When Cu substituting for Ni (next to 1 Ge and 11 Ni) in Ni8Ge (I4/mmm) (1 in 24) is calculated with PET-OMat-S (machine-learned potential), the ΔE<sub>sub</sub> is 0.12 eV. When a neutral vacancy on the Nb sublattice (VNb) (site 1 of 3) in ordered Ta<sub>1.25</sub>Nb<sub>0.75</sub>C (#8) (periodic cell with 36 atoms) is calculated with r²SCAN, the mean outward displacement of first-shell atoms from the defect site is 0.078 Å and the maximum atomic displacement in the host lattice is 0.096 Å. When Sr6Ga5N (R-3c) is calculated with r²SCAN, the cell parameter a is 7.547 Å and the lattice parameter c is 40.28 Å. As measured, it has a = 7.58, c = 40.413 Å (trigonal). When TaMoRuCo5 (Amm2) is calculated with HISS+SOC, the calculated bandgap energy is 0.00 eV. When a neutral Fe-on-B antisite in tetragonal Fe2B (I4/mcm) (24-atom cell) is calculated with PBEsol, the mean outward displacement of first-shell atoms from the defect site is 0.067 Å and the maximum atomic displacement in the host lattice is 0.085 Å. We ran r²SCAN on Cu<sub>2</sub>HgSiSe<sub>4</sub> (#121) and found that its cell parameter a is 5.754 Å and its lattice parameter c is 10.88 Å. When the (11-20) surface plane of RbGeVCl<sub>6</sub> (#149) (6.5 Å slab) is calculated with LDA (remark: doubtful: it includes the strain energy of another functional's geometry), the surface formation energy is 0.23 J/m^2. When a neutral Zn-on-Cu antisite (14-fold site) in TaCu3Zn2 (P4/mmm) (24-atom cell) is calculated with SG4, the near-Fermi-level density of states (DOS, window half-width ≈ 0.4 eV) is 0.392 states/eV per atom. We ran PBEsol on the (100) surface plane of PdCuGa (#107) (7.7 Å slab) and found that its calculated bandgap energy is 0.00 eV. When a Mg-on-Ti substitution (MgTi) (3-fold site) in Ti<sub>3</sub>ZnC<sub>2</sub> MAX phase (1/24 substitution) is calculated with PBEsol, the ΔE<sub>sub</sub> is 2.20 eV. When a sheet of GaSF (R3m) (1 layer) is calculated with rVV10, the hole eff. mass (directional harmonic avg.) is 0.380 m0. When BaSr<sub>2</sub>Zn (#123) is calculated with MACE-MPA-0 (machine-learned potential), the formation energy per atom is -0.09 eV per atom. We ran r²SCAN on Sr<sub>4</sub>As<sub>2</sub>ClBr (#10) and found that its hole eff. mass (directional harmonic avg.) is 0.716 m0, its Hill-averaged shear modulus G<sub>H</sub> is 19.23 GPa, its aggregate Young's modulus Y (VRH) is 47.76 GPa, its VRH Poisson's ratio is 0.242, its speed of sound (longitudinal, polycrystalline) is 3.779 km s⁻¹ and its aggregate shear-wave velocity V<sub>S</sub> is 2.206 km s⁻¹. We ran r²SCAN on a Cu-on-W substitution (CuW) (4-fold site) in La<sub>2</sub>W<sub>3</sub>O<sub>12</sub> (#15) (1/6 substitution) and found that its ΔE<sub>sub</sub> is 12.25 eV. When Cr substituting for Co in FeCo2InN (P2/m) (1 in 12) is calculated with MACE-MPA-0 (machine-learned potential), the ΔE<sub>sub</sub> is -0.08 eV. When Ti<sub>2</sub>TaAl<sub>3</sub> (#65) is calculated with PET-OMAD-S (machine-learned potential), the cell volume per atom is 15.9 Å³ per atom. When a neutral vacancy on the Sr sublattice (VSr) (8-fold site) in Sr<sub>5</sub>Ga<sub>2</sub>Sn (#69) (periodic cell with 32 atoms) is calculated with r2SCAN-L, the near-Fermi-level density of states (DOS, window half-width ≈ 0.4 eV) is 0.720 states/eV per atom. We ran r²SCAN on the (10-11) surface of Ti3In2 (R-3m) (3.9 Å film) and found that its near-Fermi-level density of states (DOS, window half-width ≈ 0.2 eV) is 0.632 states/eV per atom, its spin polarization P close to the Fermi level is -29.21 % and its maximum spin magnetic moment on a single atom is 1.037 Bohr magnetons. When a neutral H interstitial (H<sub>i</sub>) in LaPdGa (#187) (36-atom simulation cell, with respect to the elemental phases) is calculated with r2SCAN+SOC (remark: doubtful: it includes the strain energy of another functional's geometry), the defect formation energy is -0.30 eV. We ran N12 on a Hf-on-Ti substitution (HfTi) in L12 TiRh<sub>3</sub> (1/8 substitution) and found that its near-Fermi-level density of states (DOS, window half-width ≈ 0.4 eV) is 0.932 states/eV per atom. We ran r²SCAN on the (11-20) surface plane of RbPdF<sub>6</sub> (#166) (3.9 Å slab) and found that its near-Fermi-level density of states (DOS, window half-width ≈ 0.2 eV) is 1.746 states/eV per atom. When In<sub>2</sub>TaNbO<sub>8</sub> (#5) is calculated with PBEsol, the formation energy per atom is -2.36 eV per atom. We ran r2SCAN+rVV10 on Rh substituting for Al (6-fold site) in theta-Al2O3 (C2/m) (1 in 24) and found that its ΔE<sub>sub</sub> is 6.44 eV. When PdNi<sub>2</sub>Ge<sub>4</sub> (#166) is calculated with PBEsol, the near-Fermi-level density of states (DOS, window half-width ≈ 0.4 eV) is 0.355 states/eV per atom. We ran r²SCAN on the (110) surface plane of Sc<sub>3</sub>VRu<sub>4</sub> (#123) (4.4 Å slab) and found that its mean NN distance is 2.439 Å, its distance between the top and bottom atomic planes of the slab is 3.379 Å and its shortest nearest-neighbor distance is 2.319 Å. We ran sX-LDA on the (100) surface of TlAlPo2 (I4/mcm) (8.6 Å film) and found that its VBM depth below vacuum is 5.51 eV. When Br substituting for S in HfTaS2Se2 (C2/m) (1 in 12) is calculated with r2SCAN+SOC (remark: doubtful: it includes the strain energy of another functional's geometry), the ΔE<sub>sub</sub> is -0.16 eV. When an In-on-Zn substitution (InZn) in La<sub>4</sub>Ag<sub>3</sub>Zn (#123) (1/4 substitution) is calculated with PET-OMAD-S (machine-learned potential), the ΔE<sub>sub</sub> is -0.42 eV. When a Zn-on-In substitution (ZnIn) in InSnSb (#156) (1/9 substitution) is calculated with r²SCAN, the near-Fermi-level density of states (DOS, window half-width ≈ 0.4 eV) is 0.420 states/eV per atom. When a Zn-on-Be substitution (ZnBe) in BeHgS<sub>2</sub> (#122) (1/8 substitution) is calculated with PET-OMat-S (machine-learned potential), the ΔE<sub>sub</sub> is 0.54 eV. We ran RS-DDH on MgHgS2 (Pmc21) and found that its calculated largest eigenvalue gap in the neighborhood of the Fermi level is 2.307 eV and its calculated energy gap between occupied and unoccupied states is 2.307 eV. When a neutral Si interstitial in HfSiS (P4/nmm) (24-atom cell, from the pure elements) is calculated with PBEsol (remark: doubtful), the defect formation energy is 5.24 eV.